First-principles data

## Hf1 Ni2 Sn2 Zr1 (#160), -1% uniaxial strain parallel to [0001]
GGA-PBE results
hole mass (harmonic mean over directions): 0.588 m_e
energy relative to the unstrained cell: 1.096 meV/atom
uniaxial stress, positive in tension: -1.835 GPa